crystal & symmetry & system & functional & remark & result \\
\hline
MnRe3Al2 & Amm2 & - & r²SCAN & - & Re–neighbour distance averaged over the 8 closest atoms 2.599 Å \\
Pb4SnSTe4 & Cm & (010) surface, 6.9 Å film & PBEsol & - & average nearest-neighbor distance ⟨d_NN⟩ 2.861 Å; separation of the film's two opposite outermost atomic planes 4.470 Å; minimum interatomic distance 2.546 Å \\
orthorhombic ordered InP0.5As0.5 & Pca21 & (110) surface plane, 10.3 Å thick layer & PBEsol & - & conduction band minimum below the vacuum level 4.46 eV \\
monoclinic SnGa2In2O8 & C2/m & Sn_{Ga}^0, 39-atom supercell & HSE06 & - & theoretical widest gap in the density of states around E_F 3.014 eV; theoretical gap between the highest occupied and lowest unoccupied levels 0.000 eV \\
tetragonal V5Se4 & I4/m & La_{V} (12-fold site), 1 out of 15 & PBEsol & - & DOS near E_F (about ±0.4 eV) 0.828 states/eV per atom \\
rhombohedral Zn5HgS4Te2 & R3 & Hg_{S}^0 (site 1 of 2), 24-atom cell, μ_i = μ_i(pure element) & PBEsol & - & energy of formation 2.79 eV \\
monoclinic VOF2 & P21/c & N_{O}, 1 out of 8 & r²SCAN & - & M_tot per cell 7 μB; maximum spin magnetic moment on a single atom 0.825 μB \\
Sc4SbTeSe2 & P2/m & - & HSE06 & - & elastic-constant Debye temperature T_D 341.2 K \\
trigonal MgSrBaH6 & P3m1 & - & WC & doubtful: it includes the strain energy of another functional's geometry & E_mix (ref. Ba2MgH6 and Sr2MgH6, both P-3m1) 9.142 meV per atom \\
Ni2Pt7 & - & slab model of the (11-20) surface, t_film ≈ 7 Å, surface ∥ parent {211}_cubic, outermost Pt → Au & r²SCAN & - & magnetic moment per atom 0.39 μB per atom \\
tetragonal AlCa2O4 & I4/mmm & - & r²SCAN+SOC & - & DOS near E_F (about ±0.4 eV) 0.721 states/eV per atom \\
monoclinic MgSbSe2I & C2/m & - & vdW-DF3-opt1 & doubtful: it includes the strain energy of another functional's geometry & heat of formation -0.82 eV atom⁻¹ \\
K2NiF6 & Fm-3m & (110) surface, 8.6 Å film & HSE06 & - & ionization potential (IP) 10.11 eV \\
orthorhombic AlGa2ScN4 & Cmmm & Ti_{Ga}, 1 out of 8 & r²SCAN & - & a-axis lattice constant 6.025 Å; cell length b 8.488 Å; c 3.019 Å; average nearest-neighbor distance at the 6-coordinate dopant site 2.146 Å; atomic volume change ΔΩ/Ω_0 0.449 % \\
tetragonal RuU2C2 & I4/mmm & (001) surface plane, 18.5 Å thick layer & PET-OMat-S (machine-learned potential) & - & E_surf 1.81 J m⁻² \\
Mg6PtGa2 & P31m & Sn substituting for Mg (13-fold site), 1 in 36 & r²SCAN & - & DOS near E_F (about ±0.4 eV) 0.342 states/eV per atom \\